Calculated properties

At the rev-vdW-DF2 level, AlH(N(CH3)3) adsorbed on Al/Ni-terminated NiAl(110) shows a nearest-neighbour Al_ads–Ni_surf distance of 2.41 Å, a nearest-neighbor distance from adsorbate Al to surface Al of 2.84 Å, an Al–N bond length in the adsorbate of 2.11 Å, a longest C-N bond length in the adsorbate of 1.49 Å and an Al–H bond length in the adsorbate of 1.62 Å.